DFT results

## TaNbCo2 (P21/m)
DFT-r2SCAN results
remark: metallic, and in good metals electrons carry most of the heat
bulk modulus divided by modulus of rigidity: 2.54
longitudinal wave velocity: 5.23 km/s
speed of sound (transverse waves): 2.66 km/s
average speed of sound: 2.98 km/s
θ_D: 366 K
glass limit of κ_lat: 1.0 W m⁻¹ K⁻¹

## BaSmAgS3 (Cmcm)
r²SCAN+rVV10 results
effective mass of electrons: 0.70 m_e